When an O vacancy in amorphous In-Ga-Zn oxide (In:Ga:Zn = 3:1:2) (Fermi level at the conduction band minimum, against ½O2) is calculated with HSE06 (remark: a learned potential made the glass; not checked against measurements), the standard deviation over samples of the formation energy at the most stable site, charge +2 is 0.28 eV and the standard deviation over samples of the formation energy at the most stable site, charge 0 is 0.27 eV.
When oxygen vacancy in amorphous In–Ga–O (In:Ga = 1:1) (Fermi level at the conduction band minimum, against ½O2) is calculated with DD-PBE0 (remark: a learned potential made the glass; not checked against measurements), the standard deviation over samples of the formation energy at the most stable site, charge +2 is 0.22 eV and the standard deviation over samples of the formation energy at the most stable site, charge 0 is 0.22 eV.
We ran HSE06 on hydrogen interstitial (H_i) in amorphous Ga-Zn oxide with Ga:Zn = 1:5 (Fermi level at the conduction band minimum, against ½H2) (remark: a learned potential made the glass; not checked against measurements) and found that its standard deviation over samples of the formation energy at the most stable site, charge +1 is 0.13 eV and its σ(E_f) across samples (lowest-energy site, q = -1, only the hydride for q = -1) is 0.30 eV.
When oxygen vacancy, low-density amorphous InGaZnO₄, 5.24 g/cc (Fermi level at the conduction band minimum, against ½O2) is calculated with HSE06 (relaxed in HSE06) (remark: a learned potential made the glass; not checked against measurements), the standard deviation over samples of the formation energy at the most stable site, charge +2 is 0.30 eV and the standard deviation over samples of the formation energy at the most stable site, charge 0 is 0.20 eV.